{"formula": "wurtzite-type Zn0.67Mg0.33O(0001) capacitor with Al-terminated RuAl(001) electrodes at zero bias", "case": "t = 8 cation layers, ordered zigzag chains of minority cations, RuAl (CsCl type) strained to film, monodomain, abrupt interfaces", "xc": "LDA on r2SCAN+rVV10 geometries", "remark": "the same calculation in r2SCAN+rVV10 missed its lab check; the electrode is strained by up to 5.9%; sensitive to the k-mesh; carriers spilled into the film in r2SCAN+rVV10, so barriers and fields reflect a pinned band edge, not the interface; includes any change in the interface's bonding", "electron barrier change ΔΦn upon polarization switching (away from the electrode minus toward it) [eV]": 0.29}